Computed values

r2SCAN gives the (100) surface plane of Eu3Ag2 (space group P4/mbm) (Eu termination above Ag and, on the other side, Ag termination above Eu) a surface energy averaged over both terminations of 0.68 J m⁻² and a mean direction-averaged surface stress (tensile positive) of 0.4 N/m.
r2SCAN predicts that the (001) surface plane of BaTa4O6 (space group P4/mmm) (BaO termination above 2 O and, on the other side, 2 O termination above Ta) has a surface energy averaged over both terminations of 1.20 J m⁻² and a mean direction-averaged surface stress (tensile positive) of 2.6 N/m.
r2SCAN predicts that the (101) surface plane of CoGa5 (space group I4/mcm) (Ga termination above Co and, on the other side, 3 Ga termination above Ga) has a surface energy averaged over both terminations of 1.13 J m⁻² and a mean direction-averaged surface stress (tensile positive) of 0.6 N/m.
r2SCAN predicts that the (510) surface plane of CuTi2O5 (space group C2/c) (3 O (out of Ti2O4) termination above 2 Cu, O, Ti2O2 (out of Ti2O4) and Ti2O4 and, on the other side, 2 O (out of Ti2O4) termination above O, Ti2O (out of Ti2O4) and Ti2O4) has a surface energy averaged over both terminations of 0.96 J m⁻², an E_CBM − ESS (lowest unoccupied surface state) of 0.42 eV and a mean direction-averaged surface stress (tensile positive) of 1.5 N/m.
r2SCAN gives the (110) surface plane of Pd3In (space group Pm-3m) (PdIn termination above 2 Pd and, on the other side, 2 Pd termination above PdIn) a surface energy averaged over both terminations of 1.47 J m⁻² and a mean direction-averaged surface stress (tensile positive) of 1.1 N/m.
r2SCAN gives the (100) surface plane of NdFe4Al8 (space group I4/mmm) (NdAl4 termination above Al and, on the other side, Al termination above Al and 4 Fe) a surface energy averaged over both terminations of 1.56 J m⁻² and a mean direction-averaged surface stress (tensile positive) of 1.3 N/m.
r2SCAN predicts that the (001) surface plane of Ca2Pt2Al (space group C2/c) (half a plane of Al termination above Ca) has a surface energy averaged over both terminations of 1.20 J m⁻² and a mean direction-averaged surface stress (tensile positive) of 1.3 N/m.
r2SCAN predicts that the (10-10) surface of Nb7S8 (space group P3m1) (ending in 2 S over Nb and, on the other side, ending in 2 S over 2 Nb) has a surface energy averaged over both terminations of 1.10 J m⁻² and a mean direction-averaged surface stress (tensile positive) of 0.2 N/m.
r²SCAN+rVV10 predicts that the (010) surface of In4As3P (space group Pmm2) (ending in InAs over InP and, on the other side, ending in InAs over InAs and InP) has a surface energy averaged over both terminations of 0.70 J m⁻² and a mean direction-averaged surface stress (tensile positive) of 0.6 N/m.
r2SCAN gives the (0001) surface plane of Cu3Cr8SnS16 (space group R3m) (half a plane of Cr termination above Cu and, on the other side, half a plane of Cr termination above Sn) a surface energy averaged over both terminations of 0.91 J m⁻² and a mean direction-averaged surface stress (tensile positive) of 0.8 N/m.
r2SCAN predicts that the (111) surface plane of C15 LaPt2 (space group Fd-3m) (Pt termination above La and, on the other side, La termination above 3 Pt) has a surface energy averaged over both terminations of 1.47 J m⁻² and a mean direction-averaged surface stress (tensile positive) of 3.1 N/m.
r2SCAN predicts that the (100) surface plane of ScRu2Al (space group P4/mmm) (RuAl termination above ScRu and, on the other side, ScRu termination above RuAl) has a surface energy averaged over both terminations of 2.25 J m⁻² and a mean direction-averaged surface stress (tensile positive) of 3.0 N/m.
r²SCAN+rVV10 gives the (001) surface plane of BaAu2Sb2 (space group P2_1/m) (Ba termination above Sb and, on the other side, Au termination above 2 Sb) a surface energy averaged over both terminations of 0.87 J m⁻² and a mean direction-averaged surface stress (tensile positive) of -0.2 N/m.
r2SCAN gives the (101) surface plane of SrMg2PtAu (space group I4mm) (half a plane of Sr termination above Mg) a surface energy averaged over both terminations of 0.94 J m⁻² and a mean direction-averaged surface stress (tensile positive) of 0.6 N/m.
r2SCAN predicts that the (110) surface plane of Hf3GeO8 (space group P-43m) (2 O termination above 2 Hf and, on the other side, HfGeO4 termination above 2 O) has a surface energy averaged over both terminations of 1.84 J m⁻², an energy of occupied surface states above the valence band maximum of 0.95 eV, an E_CBM − ESS (lowest unoccupied surface state) of 0.41 eV and a mean direction-averaged surface stress (tensile positive) of 0.6 N/m.
r2SCAN gives the (01-12) surface of KCu4As2 (space group R-3m) (ending in K over Cu and, on the other side, ending in Cu over Cu and As) a surface energy averaged over both terminations of 0.83 J m⁻² and a mean direction-averaged surface stress (tensile positive) of 0.2 N/m.